DFT results

a two-atom system of uncharged Cd and Au in free space (lowest state found, head-on (180° c.m. scattering), c.m. energies) was studied in scalar-relativistic ωB97M-V (remark: not checked against measurements), where its minimum approach distance at an energy of 1000 eV equals 0.754 Å and its minimum approach distance at an energy of 3000 eV equals 0.555 Å.

The reaction Ru(dmbd)(CO)3 → Ru(dmbd)(CO)2* + CO* (Ru(dmbd)(CO)3 = tricarbonyl(2,3-dimethylbutadiene)ruthenium) at a full inhibitor layer of pyridine (bound by pyridine → pyridine*; 2.5 per nm²) on bare Ru(0001) (1.57 nm² cell) was studied in rev-vdW-DF2//r2SCAN+rVV10 (remark: not checked against measurements; other bonds change too; the inhibitors move aside, over an unknown barrier; the top may be a constrained point on the way into the layer), where its energy of the transition state with respect to the separated reactants equals 1.19 eV.

fluorine incorporated in place of oxygen in the amorphous InGaZnO4 network (on a host O site, original nearest neighbours Ga (1.85 Å), Ga (1.86 Å) and Zn (2.11 Å)) was studied in HSE (remark: a learned potential made the glass; not checked against measurements; one site in one model; includes a lasting rearrangement of the glass), where its (+/−) CTL below the CBM equals -0.01 eV.

O_i in hexagonal lanthanum oxide in P-3m1, #164 (charge 0, on the O site with 6 La at 2.73 Å, atom: O with 1 O at 1.46 Å and 4 La at 2.45 to 3.14 Å, part of the defect) was studied in PBEsol ΔSCF on r2SCAN geometries (remark: such values missed their lab check), where its O 1s XPS chemical shift vs. the mean of all oxygen sites in the defect-free crystal equals 2.63 eV.

Within HSE, Al on C's site next to interstitial H in C in Fd-3m (in its lowest form at each charge) (remark: the pair may not be bound) is found to have a (0/−) CTL above the VBM of 4.52 eV, a linear pressure coefficient of ε(0/-1) − E_VBM of 18 meV/GPa and a d(EC − ET)/dp, 0/-1 level of -12 meV/GPa.

Within r2SCAN-D4/SMD//B3LYP-D4, the aqueous cleavage of the Si-N bond of Si(OH)3-N(SiH3)2 (a cluster model of silicon nitride) by HF (3 further explicit waters, etchant at 1 mol/L, associative path) (remark: this method missed its lab check; ωB97M-V's Si-N barriers are far below those from measured etch rates) is found to have a maximum Gibbs energy rise from the reactants or any minimum to a later transition state at 25 °C of 55.0 kJ mol⁻¹ and a common logarithm of the transition-state theory (TST) rate per bond per second in 1 molar etchant at 25 °C of 3.2.

the gas-phase ion-pair formation e⁻ + AlH2Et → AlH2⁻ + C2H5⁺ + e⁻ was studied in PBE0-D3(BJ)//ωB97X-D3(BJ) (remark: not checked against measurements), where its Eth (thermochemical, 0 K) equals 10.24 eV.

Within RPBE, pseudomorphic Ti/ZrN(100) with a clean substrate surface (remark: the same calculation in r2SCAN+rVV10 missed its lab check on wetting) is found to have a film growth energy per atom for ML 1 with unstrained bulk metal as the reference (negative sign = wetting) of 0.43 eV, a film growth energy per atom for monolayer 2, referenced to the relaxed bulk metal of -0.26 eV, a film growth energy per atom for monolayer 3, referenced to the relaxed bulk metal of 0.09 eV, an energy per unit area to cover the bare substrate with one monolayer taken from the bulk metal of 0.66 J/m2 and a first-layer binding energy per atom with respect to isolated gas-phase atoms (positive if bound) of 4.38 eV.

The inversion domain boundary of the type IDB* on (10-10) in InN in P63mc (under 2% tensile biaxial strain in the plane, repeated every 30 Å) was studied in HSE06 on r2SCAN geometries (remark: not checked against measurements), where its calculated bandgap of the fault-free crystal equals 0.462 eV.

gaseous Si(SiH3)⁻ (anion of: (silyl)silicon) was studied in ωB97M-V//ωB97X-D3(BJ), where its ground-state spin multiplicity (2S + 1) equals 3.

the aqueous cleavage of the In-O bond of In(OH)2(H2O)-OSn(OH)3 (a cluster model of an oxide of In, Ga, Zn or Sn, such as IGZO or ITO) by acid hydrolysis with H3O⁺ (3 further explicit waters, etchant at 1 mol/L, hydrolysis) was studied in ωB97M-V/SMD//B3LYP-D4 (remark: this method missed its lab check; the metal has fewer neighbors than in many solids, so may react far more easily than its film; the metal may hold too few waters; ωB97M-V's barriers on metals are below measured ones; forms with a further bridge, which can be much lower, were left out), where its gas-phase electronic component of the free-energy barrier at 25 °C equals 54.2 kJ mol⁻¹, its solvation contribution to the Gibbs free energy of activation (implicit solvent, 25 °C) equals -15.8 kJ mol⁻¹, its ΔZPVE term in ΔG‡ (25 °C) equals 4.8 kJ mol⁻¹, its thermal enthalpy contribution to the Gibbs free energy of activation at 25 °C equals -7.6 kJ mol⁻¹ and its entropic contribution (−TΔS‡) to the Gibbs free energy of activation at 25 °C equals 16.3 kJ mol⁻¹.

A freestanding 0.71-nm-thick (100)-oriented thin film of cobalt disilicide in Fm-3m, #225 (5 atomic layers, Si-terminated on both sides, T = 300 K, transport along [001]) was studied in PBEsol on rescaled r2SCAN geometries (remark: not checked against measurements), where its ballistic conductance per unit width for a Fermi level shift of -0.2 eV equals 8.92 G₀/nm, its ballistic conductance per unit width for a Fermi level shift of -0.1 eV equals 8.13 G₀/nm, its ballistic conductance per unit width for a Fermi level shift of +0.1 eV equals 7.19 G₀/nm and its ballistic conductance per unit width for a Fermi level shift of +0.2 eV equals 7.54 G₀/nm.

Within scalar-relativistic r2SCAN, an isolated pair of neutral Fe and Co atoms (lowest electronic state found, spin-unrestricted) (remark: spin-contaminated, so the true ground state's may differ) is found to have an excess of α over β electrons at an interatomic distance of 0.8 Å of 1.

Within scalar-relativistic r2SCAN, a two-atom system of uncharged Li and Al in free space (lowest-energy state found, with respect to the isolated atoms) (remark: not checked against measurements) is found to have an interaction potential at an internuclear distance of 0.25 Å of 641.9 eV, an interaction potential at an internuclear distance of 0.3 Å of 457.6 eV, an interaction potential at an internuclear distance of 0.35 Å of 342.3 eV, an interaction potential at an internuclear distance of 0.4 Å of 259.8 eV, an interaction potential at an internuclear distance of 0.45 Å of 197.4 eV and an interaction potential at an internuclear distance of 0.5 Å of 150.3 eV.

Within one-shot HSE06 on r2SCAN+rVV10 orbitals and geometries, a free-standing (101) film of 6 cation layers cut from rutile (P42/mnm) TiO2 (2×1 cell, with 3 H2O taken up on each face per 50 Å² cell) (remark: the same calculation in r2SCAN+rVV10 missed its lab check) is found to have a surface energy γ (mean of both faces, relative to the crystal and free H2O at 0 K) of 0.01 J/m2 and an adsorption energy per H2O relative to the bare film (negative if favorable) of -1.138 eV.

P on N's site next to interstitial Ga in wurtzite GaN in P63mc (charge +3, atom: Ga with 3 N at 1.96 to 1.98 Å, 1 P at 2.42 Å and 6 Ga at 2.43 to 2.62 Å, part of the defect) was studied in PBEsol ΔSCF on r2SCAN geometries (remark: such values missed their lab check, which had only other elements), where its ΔBE(Ga 2p) vs. defect-free bulk equals 2.50 eV.

Within HSE06 (relaxed in HSE06) + transition-state theory with r2SCAN prefactors, H interstitial in amorphous In-Ga-Zn-O (In:Ga:Zn = 4:2:3) (sample-averaged) (remark: a learned potential made the glass; the activation energy is too high, to judge by measurements) is found to have an Ea(D) of the defect (q = +1, 100–400 °C) of 1.44 eV.

An ordered monolayer of the phosphonic acid C12H11O3P (R-PO(OH)2 → RPO3H* + ½ H2, R = biphenyl-4-yl) on bare Mo(110) (4.77 molecules per nm², 2 per cell) was studied in optB88-vdW on rev-vdW-DF2 geometries (remark: not checked against measurements), where its monolayer formation energy per molecule from the uncoated substrate and the vapor (negative values favorable) equals -3.98 eV.

An O atom (bonded to 1 In, 1 Ga and 1 Zn; 3.79 Å from the defect) at an O vacancy (charge +2; the missing O was bonded to 2 In and 1 Zn; nearest metals In at 2.3 Å, In at 2.6 Å, Zn at 2.8 Å, Ga at 2.9 Å and Ga at 3.4 Å) in amorphous indium gallium zinc oxide with an atomic ratio of In:Ga:Zn = 3:2:1 was studied in LAK on r2SCAN geometries (remark: such values missed their lab check; a learned potential made the glass), where its ¹⁷O QCC (C_Q) equals -3.24 MHz.

An O atom (neighbours Zn at 1.98 Å (which has 4 O), In at 2.11 Å (4 O), In at 2.19 Å (4 O), In at 2.31 Å (6 O); 2.42 Å from the defect) at an O vacancy (charge +1; the missing O was bonded to 3 In; nearest metals In at 2.0 Å, In at 2.0 Å, In at 2.3 Å, Zn at 3.4 Å and Zn at 3.5 Å) in amorphous oxide of In and Zn in the atomic ratio 5:1 was studied in r²SCAN (remark: not checked against measurements; a learned potential made the glass; it may ionize in a larger cell; this form is never the stable one in HSE06), where its ¹⁷O isotropic hyperfine coupling constant equals -98.0 MHz, its ¹⁷O HFC tensor principal value of least magnitude equals -86.0 MHz, its ¹⁷O hyperfine principal value (intermediate in magnitude) equals -87.0 MHz and its ¹⁷O hyperfine coupling Azz (largest-magnitude principal value) equals -122 MHz.

Within RPBE//r2SCAN+rVV10, hydroxylated α-Al2O3(0001) with 15.3 × 10¹⁴ bridging OH cm⁻², after replacing 0.7 × 10¹⁴ OH cm⁻² by Br (1.37 nm² supercell) is found to have a modification-induced vacuum level shift, measured against the potential deep inside the slab of 1.00 eV.

a two-atom system of uncharged C and Os in free space (lowest state found, head-on (180° c.m. scattering), c.m. energies) was studied in scalar-relativistic MP2 (remark: not checked against measurements; less sure, as one determinant describes the pair poorly), where its minimum approach distance at an energy of 300 eV equals 0.642 Å.

Within B2GP-PLYP-D3(BJ)//ωB97X-D3(BJ), the gas-phase dissociative electron attachment e⁻ + HfCl4(NH3) → HfCl4⁻ + NH3 (remark: not checked against measurements) is found to have an Eth (thermochemical, 0 K) of -0.07 eV.

Within r2SCAN on r2SCAN+rVV10 geometries, a free-standing (001) slab of monoclinic (P21/c) HfO2 with 8 cation layers (H2O adsorbed on both faces, 2 per 26 Å² on each) (remark: not checked against measurements; sensitive to the arrangement of H) is found to have an absolute vacuum-level difference between the two surfaces of 0.00 eV.

Within rev-vdW-DF2//r2SCAN+rVV10, trimethoxy(propyl)silane adsorbed on O-terminated TiN(111) with 1 ML O on the sites of the next N layer and H on 1/3 of the O atoms (surface cell area 0.93 nm²) (remark: not checked against measurements; includes a surface proton's move) is found to have a molecular adsorption energy, E(surface + molecule) − E(surface) − E(molecule) of -1.17 eV.

Al_Sc in scandium trialuminide in Pm-3m, #221 was studied in r²SCAN, where its defect relaxation volume (216-site supercell) equals -0.8 Å³, its shortest defect–Al distance equals 2.84 Å and its Q_Bader(Al), defect atom equals 0.20 e.

O_i in low quartz (silica) (charge -1, spin 1/2, about C1 symmetry, nucleus: Si with 5 O at 1.65 to 1.82 Å, 1.82 Å from the atom with the most spin) was studied in HSE (remark: the isotropic part lacks core polarization), where its ²⁹Si HFC Axx (principal value of smallest magnitude) equals 50.2 MHz, its intermediate-magnitude principal value of the ²⁹Si hyperfine tensor equals 55.5 MHz and its silicon-29 hyperfine interaction along the principal axis of strongest coupling equals 57.1 MHz.

Within r²SCAN, intergranular diffusion of In along the Σ9 (221)[1-10] symmetric tilt boundary in fcc Cu (remark: this method missed its lab check; may depend on the cell's width) is found to have an energy barrier for migration along [11-4] of the pair formed by In on a Cu site and a Cu vacancy of 1.29 eV and an Em^[11-4] (In interstitial/interstitialcy) of 0.76 eV.

Within r2SCAN+rVV10, monoclinic (P21/c) HfO2 with Y on 6.25% of the cation sites and Ta on 6.25% of the cation sites (clamped to the polar phase's (001) plane at +2% biaxial strain, in its own lowest orientation, one quasi-random Hf28Y2Ta2O64 cell) is found to have an effective coordination of O atoms of 3.4 and an average bond distance of O to its bonded neighbors of 2.125 Å.

the gas-phase dissociative ionization e⁻ + InMe(OH) → In(OH) + CH3⁺ + 2 e⁻ was studied in r2SCAN-D4//ωB97X-D3(BJ) (remark: not checked against measurements), where its Eth (thermochemical, 0 K) equals 10.79 eV.

wurtzite ZnO with Na on 4.17% of the cation sites and Al on 4.17% of the cation sites (stress-free, one quasi-random Zn44Na2Al2O48 cell) was studied in r²SCAN (remark: not checked against measurements), where its static dielectric constant perpendicular to c at fixed strain equals 8.56 and its static dielectric constant along c at fixed strain equals 9.45.

Within a collision-limit estimate on PBE0-D3(BJ), the gas-phase reaction GeCl4 → GeCl3 + Cl (remark: not checked against measurements) is found to have an upper-bound log10 k(p→∞) at 200 °C, with k in s⁻¹ of -22.2, an upper-bound log10 k(p→∞) at 300 °C, with k in s⁻¹ of -15.2 and an upper-bound log10 k(p→∞) at 400 °C, with k in s⁻¹ of -10.3.